First-principles data

| crystal | symmetry | case | theory | remark | result |
|---|---|---|---|---|---|
| zinc-blende SiGe | F-43m | Ta on Si's site, an ordered alloy, charge -1, spin 1, about Td symmetry, nucleus: Si with 4 Ge at 2.39 to 2.40 Å, 3.96 Å from the atom with the most spin, mean of 12 alike | PBEsol on HSE06 geometries | the isotropic part lacks core polarization | ²⁹Si a_iso -31.1 MHz; axial spin-dipolar term b of the ²⁹Si A-tensor (A∥ = a_iso + 2b) -0.68 MHz |
| silicon | Fd-3m, No. 227 | sulfur interstitial at the 90° Shockley partial, Burgers vector 1/6⟨112⟩, line along ⟨110⟩, glide plane (111), core structure: glide set, with the single-period reconstruction, one defect per 15.4 Å of line | dielectric-dependent r2SCAN hybrid on r2SCAN geometries | the same calculation in r2SCAN missed its lab check | segregation energy to the dislocation for charge state 0, sign chosen so that positive means attraction 1.71 eV |
| reaction Co(acac)3* → Co(acac)2* + acac* on Si-terminated CoSi2(111) precovered with 5.4 Cl per nm² | - | 1.49 nm² cell, acac: acetylacetonate | harmonic transition-state theory on rev-vdW-DF2 | this method missed its lab check on clean surfaces' barriers; the barrier may be far too high, as the path may not begin at the reactant's lowest pose; a lower path may have been missed; DFT didn't follow the whole path; may be too fast, as any rise to the separated fragments isn't counted | base-10 logarithm of the forward reaction rate constant in s⁻¹ at 200 °C 4.6; base-10 logarithm of the forward reaction rate constant in s⁻¹ at 300 °C 6.2; base-10 logarithm of the forward reaction rate constant in s⁻¹ at 400 °C 7.4; base-10 logarithm of the reaction probability per incident gas molecule at 300 °C, if not blocked by the layer -6.4 |
| hydroxyl-covered hexagonal La2O3(0001) bearing 10.0 OH groups per square nanometer | - | C atom (in C6H16N2Zr; bonded to 3 H and N; one of 2 alike) of the adsorbed product of the step O-H* + O-Zr(NEtMe)3* → (O)2Zr(NEtMe)2* + HNEtMe (earlier: Zr(NEtMe)4 binds at O-H and loses NEtMe as HNEtMe), adsorbate coverage of 0.83 per nm² | HSE06 ΔSCF on r2SCAN+rVV10 geometries | its lab check passed, but had no case like this; one of several forms of this termination; the surface is metastable, as it has a lower form; the product may have lower forms; a little less sure, as it converged slowly | binding energy E_b of the carbon 1s level with respect to the vacuum level of the surface without adsorbates (calibrated to one measured line) 289.07 eV |
| wurtzite gallium nitride | P6_3mc, No. 186 | P-vacancy pair (P_N–V_Ga), total magnetic moment 1 μB for q = -2 and 0 μB for q = -3 | DD-r2SCAN | the same atoms are lower as another defect | configuration coordinate displacement ΔQ for the -2/-3 transition 1.75 amu^½ Å; largest shift in atomic position between the relaxed -2 and -3 charge states 0.17 Å |
| Ga-Zn-O in the amorphous phase (Ga:Zn at. ratio 5:1) | - | Ga atom (bonded to 5 O; to 4 O without the defect; 3.15 Å from the defect) at an O vacancy holding one H (charge +1; as H on metal; the missing O was bonded to 3 Ga; nearest metals Ga at 1.7 Å, Ga at 2.7 Å, Ga at 2.8 Å, Ga at 3.1 Å and Ga at 3.4 Å) | LAK on r2SCAN geometries | such values missed their lab check; a learned potential made the glass | C_Q (e²qQ/h) of ⁷¹Ga -15.5 MHz |
| bilayer of BiTeBr (Te-Bi-Br from the bottom) on BiTeBr (Br-Bi-Te from the bottom) midway between AcB CaB and AcB AbC stacking | - | bottom-up stacking notation, uppercase anions | optB86b-vdW | not checked against measurements; sensitive to the choice of valence shells | energy relative to AcB CaB stacking 26.64 meV per unit cell; perpendicular distance between facing atomic planes of neighbouring layers 3.283 Å |
| bare TiO2 anatase (101) surface | - | Cl atom (bonded to Al, and to Ti of the surface) of intact adsorbed AlMe2Cl, adsorbate coverage of 0.86 per nm² | PBEsol ΔSCF on r2SCAN+rVV10 geometries | its lab check passed, but had no case like this | binding energy E_b of the chlorine 2p3/2 level with respect to the vacuum level of the surface without adsorbates (calibrated to one measured line) 203.99 eV |